{"formula": "trigonal Ga3PAsSb(11-20)", "sg": "No. 156", "case": "4.0 Å thick", "xc": "DFT-LDA", "ionization energy [eV]": 5.36}
{"formula": "1T-PtSe2", "xc": "rev-vdW-DF2", "density of states within about 0.2 eV of the Fermi level [states/eV per atom]": 0.278, "mean Fermi velocity [10⁵ m/s]": 4.367}
{"formula": "BiSb3Se6", "sg": "Cm", "case": "sheet, 2 layers", "xc": "r2SCAN+D3(BJ)", "electron affinity [eV]": 4.90}
{"formula": "monoclinic In2Al8P5Sb5", "sg": "No. 8", "xc": "revPBE", "calculated band gap [eV]": 0.57}
{"formula": "FePdNi2", "sg": "I4/mmm", "xc": "GGA-PBEsol", "volume [Å³/atom]": 11.8}
{"formula": "GeSiN2O", "sg": "P21", "case": "(001) surface, 9.6 Å film", "xc": "HSE", "calculated band gap [eV]": 4.16}
{"formula": "L12 Pd3Sn(111)", "case": "11.7 Å thick", "xc": "GGA-PBE", "surface energy [J/m2]": 1.12}
{"formula": "orthorhombic HInO2(100)", "sg": "No. 31", "case": "6.6 Å thick", "xc": "AM05", "ionization energy [eV]": 6.62}
{"formula": "C15 ZrV2", "case": "neutral zirconium vacancy defect (Va_{Zr}), Zr-rich environment, 24 atoms per supercell", "xc": "r²SCAN", "defect formation energy [eV]": 3.31}
{"formula": "monoclinic Bi2Sb2Se3Te3", "sg": "No. 8", "xc": "PBE0@PBE", "calculated smallest direct gap [eV]": 0.744}
{"formula": "orthorhombic ordered Zr0.75Ti0.25O2", "sg": "No. 42", "case": "fluorine dopant on an oxygen site (F_{O}) (3-fold site), 1 out of 16", "xc": "GGA-PBE", "remark": "doubtful: it relaxed to a cell whose proportions differ from the given one's by over 8%", "net spin moment of the cell [μB]": 1, "largest spin moment on one atom [μB]": 0.432}
{"formula": "orthorhombic Cu2SO4", "sg": "No. 70", "xc": "rVV10", "mean electron mass [m_e]": 0.80}